HISS run on CdK₂GeSe₄ [I4̄2m], (100) facet, 11.9 Å film finished: theoretical lowest direct band-gap energy E_dir = 3.335 eV
BLYP run on La2Au3 [I4/mmm] finished: average DOS within approximately ±0.4 eV of the Fermi level = 0.651 states/eV per atom
HISS run on ZnMn₄N₃ [P6₃/mmc] finished: largest on-site spin moment = 4.006 Bohr magnetons
PBEsol run on SrBa₂Cl₆ [Immm], Sc on the Sr site, 1 in 4 finished: a-axis length = 5.016 Å, b lattice parameter = 7.092 Å, cell parameter along the c axis = 14.95 Å, average bond length at the dopant site (8 nearest neighbors) = 2.860 Å, atomic volume change ΔΩ/Ω0 = -1.897 %
PBEsol run on AlPt₆Ta [P4/mmm] finished: average DOS within approximately ±0.4 eV of the Fermi level = 0.305 states/eV per atom
vdW-DF-C09 run on LiCrBr4 [P2/m], sheet, 2 layers finished: hole eff. mass (directional harmonic avg.) = 0.895 m0, largest on-site spin moment = 3.062 Bohr magnetons
LDA run on NiCu4Al2 [Cm], (010) surface, 5.4 Å film (remark: doubtful: it includes the strain energy of another functional's geometry) finished: γ_surf = 1.97 J/m²
SevenNet-0 (machine-learned potential) run on Al₃Cu₃Ni [R3m], (112̄0) facet, 6.7 Å film finished: γ_surf = 1.22 J/m²
PBEsol run on CdCu₂SiS₂Te₂ [C2], As on the Te site, 1 in 8 finished: substitutional energy = 0.62 eV
LDA run on SnNiNb [F4̄3m] finished: average DOS within approximately ±0.4 eV of the Fermi level = 1.183 states/eV per atom
HSE06 run on Ga₆Te₅Se, Sn on the Ga site (site 2 of 6) in a sheet, 1 in 18 (remark: doubtful: it includes the strain energy of another functional's geometry) finished: substitutional energy = 1.34 eV
r²SCAN+rVV10 run on V4AuCuC2 [P-6m2], Zn substituting for Cu, 1 in 4 finished: substitutional energy = -0.62 eV
HISS run on RbSbTe₂ [R3m], (112̄0) facet, 6.7 Å film finished: theoretical lowest direct band-gap energy E_dir = 1.363 eV
PBEsol run on Mg5Y, (101) film, about 13 Å thick ({301} on the underlying tetragonal axes), with Ag for the outermost Mg finished: work function = 3.81 eV
HSE06 run on SnCaAs₂O₈ [C2/m], neutral vacant As site, 48-atom cell finished: theoretical largest energy gap near the Fermi level = 2.054 eV, theoretical HOMO-LUMO gap = 2.054 eV, cell spin magnetic moment = 1 Bohr magnetons, largest on-site spin moment = 0.351 Bohr magnetons
r²SCAN+SOC run on Hf4MoGe3 [C2/c], Zn substituting for Ge (next to 2 Ge and 8 Hf), 1 in 12 finished: average DOS within approximately ±0.4 eV of the Fermi level = 0.550 states/eV per atom
PBEsol+D3 run on BaS3 [Aea2], (010) surface, 8.6 Å film finished: γ_surf = 0.42 J/m²
r2SCAN run on Ag₂RhCa₈ [C2/m], (110) facet, 10.0 Å film finished: theoretical band-gap energy = 0.00 eV
HSE06 run on Ti₄Si₂CdSb₅ [Cm], far pair (remark: doubtful: it includes the strain energy of another functional's geometry) finished: pair association energy (negative favors association) = 0.075 eV
EV93 run on ZnPdLa₂O₆ [R3̄], neutral Pd antisite on the La site, 30-atom cell finished: theoretical largest energy gap near the Fermi level = 0.616 eV, theoretical HOMO-LUMO gap = 0.616 eV
MACE-MPA-0 (machine-learned potential) run on Fe₆MgGe₆ [P6/mmm], neutral Fe antisite on the Ge site (site 2 of 3), 39-atom cell, from the pure elements finished: defect formation enthalpy ΔHf = 0.91 eV
PBEsol run on MgPtAgGa [F-43m] (remark: doubtful) finished: average DOS within approximately ±0.4 eV of the Fermi level = 0.322 states/eV per atom
r2SCAN run on ordered Sn₀.₁₈₇₅Ge₀.₇₅Si₀.₀₆₂₅ [Pm], neutral Ge antisite on the Sn site (next to 4 Ge), 32-atom cell finished: average outward breathing displacement of the defect's nearest neighbours = -0.113 Å, greatest distance moved by any host atom = 0.133 Å
PBEsol run on Ni₇Pt₄Ir [P3̄m1], Pd on the Ni site (site 1 of 4), 3.57% Pd finished: a-axis length = 2.650 Å, cell parameter along the c axis = 24.92 Å, average bond length at the dopant site (12 nearest neighbors) = 2.668 Å, atomic volume change ΔΩ/Ω0 = 0.645 %
PBEsol run on Al₂CuNi₂Pt [P4mm] finished: c33 = 223.5 GPa, c44 = 127.6 GPa, Poisson's ratio from the Hill-averaged bulk and shear moduli = 0.355
r2SCAN run on VSiO₃, slab model of the (001) surface, about 10 Å thick (on the ordered crystal's own axes), with S for the outermost O finished: CBM depth below vacuum = 3.27 eV
HSE06 run on Cd₂BeSeTe₂ [I4̄m2] finished: theoretical largest energy gap near the Fermi level = 1.790 eV, theoretical HOMO-LUMO gap = 1.790 eV
PBEsol run on GaFeMnCr [F4̄3m], W on the Mn site, 1 in 8 finished: substitutional energy = 1.52 eV
PBEsol run on Cd3HgS3Se [Cm], Ga substituting for Hg, 1 in 4 finished: substitutional energy = -0.30 eV
MVS run on chalcopyrite SnZnN₂, (110) facet, 10.0 Å film finished: E_vac − E_VBM = 5.57 eV
r²SCAN+SOC run on Au [Im3̄m], (311) facet, 6.4 Å film finished: work function = 5.17 eV [measured: Au (Fm-3m): work function = 5.28 eV (contact potential difference)]
HSE06 run on Zr₅Te₆ [P3̄m1], P on the Te site (site 3 of 3), 1 in 18 finished: average DOS within approximately ±0.4 eV of the Fermi level = 0.388 states/eV per atom